In2AlP2As in P3m1, +1.6% biaxial strain in the (0001) plane, other dimensions held by HSE06 -> calculated smallest direct gap 1.272 eV, hole mass (harmonic mean over directions) 0.215 m_e, energy relative to the unstrained cell 6.358 meV/atom, mean in-plane stress, positive in tension 2.548 GPa
vacancy-ordered double perovskite Rb2SeBr6, -2.4% uniaxial strain along [111] by HSE06 -> calculated smallest direct gap 2.817 eV, hole mass (harmonic mean over directions) 1.797 m_e, energy relative to the unstrained cell 1.216 meV/atom, uniaxial stress, positive in tension -0.464 GPa
ZnPb2O2Cl2 in C2/m by B1WC -> calculated smallest direct gap 3.606 eV
In2BAl2P5 in I-4m2 by HSE06 -> calculated smallest direct gap 1.429 eV, hole mass (harmonic mean over directions) 0.286 m_e
SnCa6SiO2 in P4/mmm, +1.2% biaxial strain in the (110) plane by HSE06 -> calculated smallest direct gap 0.364 eV
KCaHgSb in P-43m, on the lattice of KBaHgSb by LDA -> calculated smallest direct gap 0.909 eV
YSF in P63/mmc by r2SCANh -> calculated smallest direct gap 4.404 eV
KO2Cl in Cmcm by B1WC -> calculated smallest direct gap 4.565 eV
Cd5SSeTe3 in R3m, +1.5% biaxial strain in the (0001) plane by r²SCAN -> calculated smallest direct gap 0.630 eV
Ge3Cl2Br4 in P-3m1, +3.6% biaxial strain in the (0001) plane by GLLB-SC -> calculated smallest direct gap 3.804 eV
C46H26Br6N8O12 in P-1 by vdW-DF2 -> calculated smallest direct gap 1.282 eV
C10H10Cl2ZnN6O2 in P-1 by r2SCAN+D3(BJ) -> calculated smallest direct gap 2.750 eV
magnesium oxide in Pm-3m by LMBJ -> calculated smallest direct gap 5.814 eV [measured: MgO (magnesia, Fm-3m): band gap = 7.8 eV]
C6H8N10O10 in P-1 by HSE06+D3 -> calculated smallest direct gap 3.594 eV
magnesium mercury zinc selenide MgHg2Zn2Se5 in I-4m2 by PBEsol -> calculated smallest direct gap 0.346 eV
chalcopyrite ZnSnP2 in I-42d, -2% biaxial strain in the (001) plane by HSE06 -> calculated smallest direct gap 1.740 eV, median energy of the optical transitions 5.113 eV, energy relative to the unstrained cell 6.877 meV/atom, mean in-plane stress, positive in tension -2.418 GPa [measured: ZnSnP2 (chalcopyrite, I-42d): band gap = 1.45 eV (300 K, direct, undoped)]
C4H6O2Se2 in P-1, on the lattice of C4H6O2S2 by RS-DDH+SOC -> calculated smallest direct gap 3.527 eV
B3 beryllium sulfide, -0.75% biaxial strain in the (111) plane by PBEsol -> calculated smallest direct gap 5.446 eV
TiBa2GeO6 in P4/mmm by r²SCAN -> calculated smallest direct gap 2.837 eV
lithium lanthanum antimonide Li3LaSb2 in P-3m1 by HSE06 -> calculated smallest direct gap 1.073 eV
Hg4Mg2SeTe5 in Cm by HSE06 -> calculated smallest direct gap 0.733 eV
Y2ZnSnO6 in C2/m, at 7.5 GPa by LDA -> calculated smallest direct gap 3.043 eV
C12Cl8N4S2 in C2/m by rVV10 (remark: doubtful: the gap is so narrow that the bands may be crossed or inverted) -> calculated smallest direct gap 0.050 eV
cesium sodium arsenide CsNa2As in R-3m by HSE06 -> calculated smallest direct gap 0.648 eV, hole mass (harmonic mean over directions) 0.312 m_e